{"formula": "RhCo₇", "sg": "P-6m2", "case": "point defect Al_Co (site 1 of 3), 1 out of 21", "xc": "DFT (r2SCAN)", "remark": "doubtful: it includes the strain energy of another functional's geometry", "energy of substitution [eV]": -0.64}
{"formula": "CsZn₄P₃", "sg": "P4/mmm", "case": "point defect Se_P (8-fold site), 1 out of 12", "xc": "DFT (LDA)", "remark": "doubtful: it includes the strain energy of another functional's geometry", "energy of substitution [eV]": 0.01}
{"formula": "CdHgS2", "sg": "P3m1", "case": "Cl substituting for S (next to 4 Cd), 1 in 16", "xc": "DFT (r2SCAN)", "energy of substitution [eV]": 0.24}
{"formula": "Ga2AlAs3", "sg": "C2221", "case": "Zn substituting for Ga (site 1 of 2), 1 in 8", "xc": "DFT (PBEsol)", "remark": "doubtful: it relaxed to a cell whose proportions differ from the given one's by over 8%", "energy of substitution [eV]": 0.79}